[DFT-PBEsol] PdSc3O, (100) film, thickness ≈ 9 Å, indices referred to the ordered cell, Bi substituted for the outermost Sc: near-Fermi-level density of states (DOS, window half-width ≈ 0.2 eV) = 0.665 states/eV per atom